Computed values

At the r2SCAN-L level, BeAu2GeSe4 (space group Ama2) (on the lattice of BeAg2GeSe4) shows an electronic DOS in a window of about ±0.4 eV centered on the Fermi energy of 0.395 states/eV per atom.

At the rev-vdW-DF2 level, Hf5Se9Te (space group P3m1) shows an electronic DOS in a window of about ±0.4 eV centered on the Fermi energy of 0.170 states/eV per atom.

According to OFR2, C2SiV (space group P3m1) (uniaxially strained by +1% along [11-20]) has an electronic DOS in a window of about ±0.4 eV centered on the Fermi energy of 0.374 states/eV per atom.

At the SOGGA11 level, Li2O3Ru (space group C2/m) shows an electronic DOS in a window of about ±0.4 eV centered on the Fermi energy of 0.479 states/eV per atom.

According to vdW-DF-C09, MgO10 (space group P4/mmm) has an electronic DOS in a window of about ±0.4 eV centered on the Fermi energy of 0.802 states/eV per atom.

At the HSE06 level, Ag3Ba2Ga3SrY3 (space group Imm2) shows an electronic DOS in a window of about ±0.4 eV centered on the Fermi energy of 0.580 states/eV per atom.

According to LDA, Al3CoNiRu (space group P-3m1) (ordering with P-3m1 symmetry, 0% of pairs unlike) has an electronic DOS in a window of about ±0.4 eV centered on the Fermi energy of 0.458 states/eV per atom.

At the OFR2 level, MoO2 (space group Pbcn) shows an electronic DOS in a window of about ±0.4 eV centered on the Fermi energy of 0.386 states/eV per atom.

At the OFR2 level, NiV5 (space group P63/mmc) ([1-100]–[0001] shear strain: +5.4%) shows an electronic DOS in a window of about ±0.4 eV centered on the Fermi energy of 1.185 states/eV per atom.

At the r²SCAN level, GaHf3MnSb2Zr2 (space group Amm2) (spin polarisation off) shows an electronic DOS in a window of about ±0.4 eV centered on the Fermi energy of 0.826 states/eV per atom and an energy difference ΔE with respect to the ferromagnetically initialised state of 2110 meV per Mn atom.

At the HSE06 level, Fe3Ir8 (space group C2/m) ([001]–[010] shear strain: +1.12%) shows an electronic DOS in a window of about ±0.4 eV centered on the Fermi energy of 0.483 states/eV per atom, a spin polarization near the Fermi level of 5.16 % and a largest local spin magnetic moment μ_spin of 3.514 μ_B.

At the r2SCAN+D3(BJ) level, MoSeTe (space group P-1) shows an electronic DOS in a window of about ±0.4 eV centered on the Fermi energy of 0.322 states/eV per atom.